Computed values

| formula | theory | remark | result |
|---|---|---|---|
| amorphous aluminum lanthanum oxide (La/(Al+La) = 0.1) | r²SCAN+rVV10 | a learned potential made the glass | density 3.648 g/cm³; Young's modulus 143.664 GPa; mean coordination of the cations 4.833; mean bond length 1.919 Å; formation energy -3.291 eV/atom |
| amorphous Zr–W–Cu–Si alloy (34 at.% Zr, 24 at.% W, 23 at.% Cu and 19 at.% Si) | r2SCAN meta-GGA | a learned potential made the glass | density 9.299 g/cm³; mean coordination 12.037; mean bond length 2.881 Å; formation energy -0.134 eV/atom |